Calculated properties

Formula & Space group & Case & Method & Result \\
\hline
Mg₂NiLi & Fm-3m, cubic & - & LDA & average DOS within approximately ±0.2 eV of the Fermi level 0.458 states/eV per atom; average band velocity magnitude at EF 6.697 10⁵ m/s; Voigt–Reuss–Hill shear modulus 38.88 GPa; Young's modulus (Voigt–Reuss–Hill average) 98.59 GPa; elastic constant C11 104.0 GPa; elastic constant C12 54.25 GPa \\
RbSmO₂ & R-3m, rhombohedral & under uniaxial strain of +1.5% in the [0001] direction & vdW-DF2 & average DOS within approximately ±0.2 eV of the Fermi level 1.210 states/eV per atom; average band velocity magnitude at EF 0.416 10⁵ m/s; spin polarisation of the electronic states near the Fermi level 100 %; max. atomic spin moment ms 4.963 μB \\